First-principles data

Within PBEsol, ZrTiO4 [Cmmm] (+0.8% biaxial strain in the (100) plane) is found to have a d_max from Ti to its first coordination shell of 2.008 Å and a strain along the (100) plane normal of -0.383 %.
Within HSE06@PBE, a 2D slab of In₈Te₂Se₅S is found to have an IP of 6.2 eV.
TaHfCN [R3m] was studied in PBE (remark: doubtful: it includes the strain energy of another functional's geometry), where its enthalpy of formation equals -1.1 eV per atom.
SnGeSi₂O₈ [Cmm2] was studied in rigid-ion Morse (force field), where its softest optical mode frequency at q = 0 (negative if unstable) equals -47.65 cm-1.
InBP₂ [P-4m2] was studied in PBEsol (remark: doubtful), where its D(E) averaged from about 0.2 eV below to about 0.2 eV above EF equals 0.025 states/eV per atom.
Ba₂HfPbO₆ (barium hafnium lead oxide) [P4/mmm] (ε_[100] = +4.5%, uniaxial) was studied in PBE, where its total energy per atom referenced to zero strain equals 18.33 meV per atom and its applied uniaxial stress (σ > 0 for tension) equals 8.007 GPa.
CsCdAs₃O₆ [R3] was studied in PBEsol (remark: without LO-TO splitting), where its highest-frequency Γ mode without LO–TO splitting equals 811 cm-1.
A sheet of MoS2 (+0.5% uniaxial strain along a shortest lattice vector) was studied in non-SCC DFTB+LJ (tight binding), where its average electron effective mass equals 0.59 m_0.
Within PBE, HfZr₂CN₂ [P3m1] is found to have a ρ0λ along c of 9.919 10⁻¹⁶ Ω m².
double perovskite barium magnesium tungstate (-4.5% axial strain along [001] at fixed cross-section) was studied in MACE-MPA-0 (machine-learned potential), where its total energy per atom referenced to zero strain equals 19.54 meV per atom and its applied uniaxial stress (σ > 0 for tension) equals -10.98 GPa.
Within revPBE, δ-vanadium nitride (lattice parameters set to TiN values) is found to have a magnetization M of 0.0 μB/atom.
Within LDA, intermetallic NiCu [Pm-3m] is found to have an enthalpy of formation of 0.1 eV per atom.
Within PBE+D3(BJ), tin monoxide [Cmc2₁] (under 0.5 GPa) is found to have a directionally averaged hole effective mass (harmonic mean) of 0.915 m_0.
Within PBEsol, FeNi₃B₄ (iron nickel boride) [Cm] (under +2.25% shear between [010] and [001]) is found to have a magnetization M of 0.1 μB/atom.
Within LDA (VWN), half-Heusler NbRuSb is found to have a calculated band-gap energy of 0.3 eV.
Within PBEsol, intermetallic La₂ScTl₉ [P-3m1] is found to have an enthalpy of formation of -0.3 eV per atom.
Within MACE-MPA-0 (machine-learned potential), Ga₅AlP₅As [Cm] is found to have a K0 of 73 GPa.
NaLiTaNbO₆ [R3] (-2.4% isotropic strain within the (0001) plane) was studied in PBE, where its average volume per atom equals 11 Å³/atom.
Within AM05, Y₅GaN₆ (yttrium gallium nitride) [P-6m2] is found to have a calculated minimum vertical band gap of 1.010 eV.
cadmium fluoride [P4₂/mnm] was studied in HSE06, where its calculated band-gap energy equals 4.9 eV. As measured, CdF2 (Fm-3m) has a band gap of 8.0 eV (approximate).
Within r²SCAN, Sr₃LaVO₆ (strontium lanthanum vanadium oxide) [C2/c] is found to have a maximum spin magnetic moment on a single atom of 1.760 μB.
Within LDA, Bi₂SbS₃ [P3m1] is found to have a K0 of 49 GPa.
Within PBEsol, AlBP₂ [P3m1] is found to have a directionally averaged hole effective mass (harmonic mean) of 0.435 m_0.
Within SevenNet-0 (machine-learned potential), CaMgAsBr [Pmm2] is found to have a polycrystalline shear modulus in the Voigt-Reuss-Hill approximation of 10.26 GPa, a Hill Young's modulus EH of 27.70 GPa, a Hill-averaged Poisson ratio of 0.350, a longitudinal sound velocity vl (polycrystalline) of 4.005 km/s, a transverse sound velocity vt of the polycrystalline aggregate of 1.925 km/s and a Debye temperature from elastic wave velocities of 201.2 K.